## monoclinic Hf$_{5}$S$_{7}$Se$_{3}$ (No. 8), two-dimensional (2D) nanosheet, number of layers: 1
HSE06+D3(BJ) results
ionization energy: 6.5 eV

## tetragonal LaRh$_{4}$Sn$_{6}$ (No. 121), (001) face, film thickness 9.6 Å
PBEsol results
density of states N(E) averaged over approximately E$_{F}$ ± 0.2 eV: 0.522 states/eV per atom

## monoclinic W$_{4}$MoS$_{7}$Se$_{3}$ (No. 8), two-dimensional (2D) nanosheet, 2-layer
HSEsol+SOC results
remark: doubtful
EA: 4.1 eV

## tetragonal Ba$_{2}$AgZn$_{3}$Sn$_{4}$ (No. 115), neutral Sn vacancy (site 3 of 3), 30-atom supercell
GAM results
density of states N(E) averaged over approximately E$_{F}$ ± 0.4 eV: 0.403 states/eV per atom